DFT results

Q: What does hybrid DFT (HSE06) give for a (100)-oriented surface of monoclinic IrRh₂Co₄ in C2/m (12.7 Å thin film) (remark: doubtful)?
A: The work function Φ is 4.4 eV.

Q: What does DFT (r2SCAN) give for a (11-20)-oriented surface of rhombohedral SrNi₂Ge in R-3m (4.1 Å thin film)?
A: The work function Φ is 3.4 eV.